First-principles data

r2SCAN gives Fe4Ni3 in I4/mmm an unscreened plasma energy of the conduction electrons of 6.43 eV, a smallest eigenvalue of the unscreened plasma frequency tensor of 6.03 eV, a lowest plasmon energy ħω_pl of 6.85 eV, a localised surface plasmon Q factor (−ε_1/ε_2) for 633 nm light of 0.23, an opaque-surface solar absorptance α_sol of 34 % and a luminous transmittance of a 10 nm thick film of 22 %.